First-principles data

Crystal  Symmetry  Case  Method  Result
inverse spinel Mg2SnO4  Imma  119Sn Mössbauer effect  DFT-r2SCAN  isomer shift (IS) at the Sn site relative to CaSnO3 or SnO2 0.21 mm/s; quadrupole splitting ΔEQ of Sn 0.97 mm/s; principal EFG component Vzz at the Sn site -11.3 ×10²¹ V/m²; η of the EFG at Sn 0.49
Fe3RuIr12  P4/mmm  -  DFT-r2SCAN  mean Bader atomic volume of iron 9.1 Å^3; mean Bader atomic volume of ruthenium 12.2 Å^3; mean Bader atomic volume of iridium 15.2 Å^3
Ba4Ir  Fdd2  -  DFT-r2SCAN  5d-projected local density of states at the Fermi level per eV per barium atom 0.50; 5d-projected local density of states at the Fermi level per eV per iridium atom 0.10
Sc6Mn2In  Immm  -  DFT-r2SCAN  3d-projected local density of states at the Fermi level per eV per scandium atom 0.85; 3d-projected local density of states at the Fermi level per eV per manganese atom 0.55; 5s-projected local density of states at the Fermi level per eV per indium atom 0.011; 5p-projected local density of states at the Fermi level per eV per indium atom 0.27